Calculated properties

1. α-cristobalite SiO2(101) with 4.9 single silanols per nm², B atom (in BCl2; bonded to 2 Cl, and to O of the surface) of the adsorbed product of the step O-H* + BCl3 → O-BCl2* + HCl, coverage 0.61 per nm²: r2SCAN ΔSCF on r2SCAN+rVV10 geometries (remark: not checked against measurements; the product may have lower forms) ΔE_B(B 1s) relative to B bound to 3 Cl in BCl3(g) -0.73 eV, B 1s initial-state shift vs. B bound to 3 Cl in BCl3(g) -0.27 eV, B 1s core-level shift minus its initial-state part, relative to B bonded to 3 Cl in gas-phase BCl3 -0.46 eV
2. amorphous InGaZnO4 with a surface OH density of 6.9 nm⁻², B atom (bonded to 3 F, and to O of the surface) of intact adsorbed BF3, θ = 0.86 nm⁻²: PBEsol ΔSCF on r2SCAN+rVV10 geometries (remark: not checked against measurements; one small patch, and a learned potential made the glass; the surface is metastable, as it has a lower form; partly dissociated, with a bond stretched by over 18%; a bond of the surface opens) ΔE_B(B 1s) relative to B bound to 3 F in BF3(g) -4.07 eV
3. BN in F-43m, silicon atom occupying a boron lattice site next to a vacant nitrogen site, charge -2, atom: B with 3 N at 1.57 to 1.62 Å and 1 Si at 1.94 Å, 1.9 Å from the defect: r2SCAN ΔSCF (remark: such values missed their lab check, which had only other elements) B 1s core-level shift (CLS) referenced to the ideal bulk crystal -3.76 eV, initial-state contribution to the B 1s core-level shift relative to the perfect crystal -3.30 eV, final-state term of the B 1s CLS (referenced to the defect-free bulk) -0.46 eV
4. clean (010) face of orthorhombic NiSi (Pnma, shortest axis b), B atom (in B2H5; bonded to 4 H and B) of reacted B2H6 (split into B2H5 (on Ni and Si) and H (on Si)), θ = 0.89 nm⁻²: r2SCAN ΔSCF on r2SCAN+rVV10 geometries (remark: not checked against measurements; the thin slab distorts; the surface is metastable, as it has a lower form; other products may be lower) B 1s CLS (reference: B bonded to 4 H and B in B2H6 gas, adsorbate-free surface WF added) -2.84 eV, B 1s core-level shift in the initial-state approximation (referenced to B bonded to 4 H and B in gas-phase B2H6, with the pre-adsorption work function added) 0.22 eV, final-state contribution to the B 1s core-level shift relative to B bonded to 4 H and B in gas-phase B2H6 after adding the work function of the adsorbate-free surface -3.06 eV
5. bare Rh(111) slab, B atom (bonded to 3 H, and to 3 Rh of the surface) of intact adsorbed BH3, θ = 1.01 nm⁻²: r2SCAN ΔSCF on r2SCAN+rVV10 geometries (remark: not checked against measurements) ΔE_B(B 1s) relative to B bound to 3 H in BH3(g), with the adsorbate-free work function φ added to the Fermi-referenced E_B -3.87 eV, initial-state B 1s CLS vs B bonded to 3 H in BH3(g), after adding Φ of the adsorbate-free surface 1.38 eV, screening contribution to the B 1s binding energy shift with respect to B bound to 3 H in gaseous BH3, with the work function of the adsorbate-free surface added -5.25 eV
6. Si(100)-(2×1), with one H on each dimer atom, B atom (in B2H5; bonded to 3 H and B, and to Si of the surface) of the adsorbed product of the step Si-H* + B2H6 → Si-B2H5* + H2, coverage 0.85 per nm²: PBEsol ΔSCF on r2SCAN+rVV10 geometries (remark: not checked against measurements; the product may have lower forms; less sure, as electrons probably drifted into a level that the hole pulls down) B 1s core-level shift with respect to B bound to 4 H and another B in gaseous B2H6 -2.26 eV
7. bare RuAl(110), B atom (in B2H4; bonded to 3 H and B, and to Ru of the surface) of reacted B2H6 (split into B2H4 (on Ru) and 2 × H (on Ru)), coverage 1.00 per nm²: RPBE ΔSCF on r2SCAN+rVV10 geometries (remark: not checked against measurements; other products may be lower) B 1s CLS (reference: B bonded to 4 H and B in B2H6 gas, adsorbate-free surface WF added) -3.96 eV
8. bare Mo(110) slab, B atom (bonded to 3 F, and to 3 Mo of the surface) of intact adsorbed BF3, θ = 0.89 nm⁻²: RPBE ΔSCF on r2SCAN+rVV10 geometries (remark: not checked against measurements) ΔE_B(B 1s) relative to B bound to 3 F in BF3(g), with the adsorbate-free work function φ added to the Fermi-referenced E_B -5.43 eV
9. h-BN on monolayer MoS2, B atom (bonded to 3 N at 1.44 Å; 5.1 Å into the h-BN from the interface) in a stack: PBEsol ΔSCF on HSE06+D3(BJ) geometries (remark: atoms' shifts narrowly missed their lab check; one small model of the interface) core-level B 1s binding-energy shift (relative to the mean line inside the h-BN) 0.00 eV, initial-state part of the B 1s shift (relative to the mean line inside the h-BN) 0.00 eV, final-state (screening) part of the B 1s shift (relative to the mean line inside the h-BN) 0.00 eV
10. zincblende GeSi in F-43m, interstitial boron, an ordered alloy, charge -1, atom: B with 3 Si at 2.01 to 2.06 Å and 1 Ge at 2.06 Å, part of the defect: PBEsol ΔSCF on r2SCAN geometries (remark: such values missed their lab check, which had only other elements; one k-point can split like atoms by about 0.3 eV) B 1s XPS chemical shift vs. B on the Ge site (q = -1) -0.55 eV
11. Ir(111), with a quarter layer of O in fcc hollows (2×2), B atom (in B2H4; bonded to 2 H and B, and to O and Ir of the surface) of reacted B2H6 (split into B2H4 (on Ir and O) and 2 × H (on Ir)), coverage 0.98 per nm²: PBEsol ΔSCF on r2SCAN+rVV10 geometries (remark: not checked against measurements; other products may be lower) B 1s CLS (reference: B bonded to 4 H and B in B2H6 gas, adsorbate-free surface WF added) -1.15 eV
12. hydroxyl-covered (0001) face of alpha-Al2O3 bearing 15.3 bridged OH groups per square nanometre, B atom (bonded to 3 C, and to O of the surface) of intact adsorbed BMe3, θ = 0.73 nm⁻²: PBEsol ΔSCF on r2SCAN+rVV10 geometries (remark: not checked against measurements) core-level B 1s binding-energy shift (relative to B bonded to 3 C in gaseous BMe3) -2.45 eV
13. N2OSi2 in Cmc21, boron atom occupying a silicon lattice site next to a nitrogen-on-oxygen antisite defect, charge +2, atom: B with 3 N at 1.38 to 1.48 Å, part of the defect: PBEsol ΔSCF on r2SCAN geometries (remark: such values missed their lab check, which had only other elements; the ground state's spin is unsure; less sure, as charge may have moved towards the hole) B 1s XPS chemical shift vs. B on the Si site (q = -1) 1.41 eV
14. ZB AsGa, boron atom occupying an arsenic lattice site, charge -2, atom: B with 4 Ga at 2.08 Å, part of the defect: PBEsol ΔSCF on r2SCAN geometries (remark: such values missed their lab check, which had only other elements; one k-point can split like atoms by about 0.3 eV) B 1s XPS chemical shift vs. B on the Ga site (q = 0) -2.95 eV
15. Si3N4(0001) (β phase, NH2: 6.0 nm⁻², NH: 6.0 nm⁻²), B atom (bonded to 3 C, and to N of the surface) of intact adsorbed BMe3, θ = 0.67 nm⁻²: PBEsol ΔSCF on r2SCAN+rVV10 geometries (remark: not checked against measurements) core-level B 1s binding-energy shift (relative to B bonded to 3 C in gaseous BMe3) -3.71 eV
16. bare Cu(111), B atom (bonded to 3 Cl, and to 3 Cu of the surface) of intact adsorbed BCl3, coverage 1.14 per nm²: PBEsol ΔSCF on r2SCAN+rVV10 geometries (remark: not checked against measurements) ΔE_B(B 1s) relative to B bound to 3 Cl in BCl3(g), with the adsorbate-free work function φ added to the Fermi-referenced E_B -3.34 eV
17. cubic AsB, vacant boron site next to interstitial hydrogen, charge -2, atom: B with 4 As at 2.05 to 2.08 Å, 3.4 Å from the defect: HSE06 ΔSCF on r2SCAN geometries (remark: such values missed their lab check, which had only other elements) B 1s core-level shift (CLS) referenced to the ideal bulk crystal -0.98 eV
18. Ru(0001), with a quarter layer of O in hcp hollows (2×2), B atom (in BCl2; bonded to 2 Cl, and to O of the surface) of reacted BCl3 (split into BCl2 (on O and Ru) and Cl (on Ru)), coverage 0.99 per nm²: PBEsol ΔSCF on r2SCAN+rVV10 geometries (remark: not checked against measurements; other products may be lower) ΔE_B(B 1s) relative to B bound to 3 Cl in BCl3(g), with the adsorbate-free work function φ added to the Fermi-referenced E_B -3.25 eV
19. bare W(110) slab, B atom (bonded to 4 H and B) of intact adsorbed B2H6, θ = 0.88 nm⁻²: RPBE ΔSCF on r2SCAN+rVV10 geometries (remark: not checked against measurements; partly dissociated, with a bond stretched by over 18%; at best metastable, as a reacted form is lower) B 1s CLS (reference: B bonded to 4 H and B in B2H6 gas, adsorbate-free surface WF added) -3.33 eV
20. clean (110) surface of NiAl, B atom (bonded to 3 Cl, and to Ni of the surface) of intact adsorbed BCl3, θ = 1.08 nm⁻²: PBEsol ΔSCF on r2SCAN+rVV10 geometries (remark: not checked against measurements) ΔE_B(B 1s) relative to B bound to 3 Cl in BCl3(g), with the adsorbate-free work function φ added to the Fermi-referenced E_B -3.69 eV
21. bare TiSi2 (001) substrate (C54 phase), B atom (in B2H6; bonded to 3 H, and to Si and Ti of the surface) of reacted B2H6 (rearranged), θ = 0.64 nm⁻²: PBEsol ΔSCF on r2SCAN+rVV10 geometries (remark: not checked against measurements; the thin slab distorts; the surface is metastable, as it has a lower form; other products may be lower) B 1s CLS (reference: B bonded to 4 H and B in B2H6 gas, adsorbate-free surface WF added) -4.08 eV
22. uncovered (111) face of CoSi2 with a terminal silicon–cobalt–silicon trilayer, B atom (bonded to 3 Cl, and to Co of the surface) of intact adsorbed BCl3, θ = 0.91 nm⁻²: r2SCAN ΔSCF on r2SCAN+rVV10 geometries (remark: not checked against measurements; at best metastable, as a reacted form is lower) ΔE_B(B 1s) relative to B bound to 3 Cl in BCl3(g), with the adsorbate-free work function φ added to the Fermi-referenced E_B -2.84 eV, initial-state B 1s CLS vs B bonded to 3 Cl in BCl3(g), after adding Φ of the adsorbate-free surface 0.13 eV, screening contribution to the B 1s binding energy shift with respect to B bound to 3 Cl in gaseous BCl3, with the work function of the adsorbate-free surface added -2.97 eV
23. periclase (MgO), boron atom occupying a magnesium lattice site next to interstitial hydrogen, charge 0, atom: B with 1 H at 1.14 Å, 3 O at 1.56 Å and 3 Mg at 2.51 Å, part of the defect: HSE06 ΔSCF on r2SCAN geometries (remark: such values missed their lab check, which had only other elements) B 1s XPS chemical shift vs. B on the Mg site (q = +1) -3.10 eV
24. baddeleyite-type HfO2, interstitial boron, charge +3, atom: B with 4 O at 1.43 to 1.52 Å and 3 Hf at 2.36 to 2.56 Å, part of the defect: r2SCAN ΔSCF (remark: such values missed their lab check, which had only other elements) B 1s XPS chemical shift vs. B on the Hf site (q = -1) 1.31 eV, initial-state contribution to the B 1s core-level shift relative to substitutional B on the Hf site in charge state -1 1.51 eV, B 1s XPS shift due to final-state effects (referenced to boron substituting for hafnium in the -1 charge state) -0.20 eV